Simulation summary

Task: estimate the HSE06-D3(BJ)//r2SCAN+rVV10 result for SiCl4 adsorbed on Si(100)-(2×1), with one Cl on each dimer atom (1.18 nm² cell) (remark: not checked against measurements).
Answer: adsorption energy of the intact molecule, negative when bound -0.36 eV

Q: What does r2SCAN+rVV10//rev-vdW-DF2 give for CH3O adsorbed on the Mo/N-terminated (001) surface of β-Mo2N (remark: the same calculation in rev-vdW-DF2 missed its lab check)?
A: The E_f [CH4(g)/H2O(g)/H2(g) reference] is -0.09 eV.

Q: What does optB88-vdW//rev-vdW-DF2 give for the reaction Sc(CH3CH(CH2)CH3)Cl2* → ScCl2* + CH3CH(CH2)CH3* on Al/Sc-terminated Al3Sc(111) (remark: the same calculation in rev-vdW-DF2 missed its lab check; an earlier saddle may be higher)?
A: The E_a from the adsorbed reactant is 0.26 eV.

Q: What does LAK on r2SCAN geometries give for an H atom (of a hydroxyl; nearest O at 0.997 and 1.60 Å; its O has Zn at 1.88 Å (which has 4 O), In at 2.20 Å (6 O)) at an O vacancy holding two H (charge +2; as one H on metal and a hydroxyl; the missing O was bonded to 1 In, 1 Ga and 2 Zn; nearest metals Ga at 1.9 Å, Zn at 2.1 Å, Zn at 2.5 Å, In at 2.6 Å and Ga at 3.5 Å) in melt-quenched amorphous InGaZnO4 (quench rate 3 K/ps) (remark: such values missed their lab check, which had only other elements; a learned potential made the glass; includes a lasting rearrangement of the glass)?
A: The NQCC C_Q for ²H is 0.193 MHz and the quadrupole asymmetry parameter η is 0.05.

Q: What does r²SCAN give for the defect pair of titanium and off-center fluorine, each replacing one aluminum atom, in Al in No. 225 (108-site cell, d_pair = 4.34 Å, site-to-site distance 4.88 Å, 1 host neighbor in common, CN(F–Al) = 3) (remark: this method missed its lab check on indium's pairs in Cu and Ag; may include binding to the vacancy beside F; the interaction reaches far, so further shells and periodic images may matter; may not be converged with the k-mesh)?
A: The binding energy (positive for attraction) is 0.040 eV.

Task: estimate the CCSD(T)//ωB97X-D3(BJ) result for dissociative attachment of a free electron to an isolated SbO molecule producing Sb and O⁻ (remark: not checked against measurements).
Answer: minimum energy thermochemically required for the reaction at 0 K 2.76 eV

Task: estimate the scalar-relativistic CCSD(T) result for an isolated pair of neutral Co and Rb atoms (lowest electronic state found, head-on collision, by centre-of-mass energy) (remark: not checked against measurements).
Answer: distance of closest approach at 1000 eV 0.582 angstrom and distance of closest approach at 3000 eV 0.4039 angstrom

Q: What does HSE06 on r2SCAN geometries give for an O atom (bonded to 3 In; 2.37 Å from the defect) at interstitial H (charge -1; as H on metal; nearest metals In at 1.8 Å, In at 2.0 Å, In at 2.5 Å, In at 3.3 Å and In at 3.7 Å) in amorphous In2O3 (remark: such values missed their lab check; a learned potential made the glass; usually not the lowest form at this charge)?
A: The oxygen-17 quadrupolar coupling C_Q is 6.05 MHz.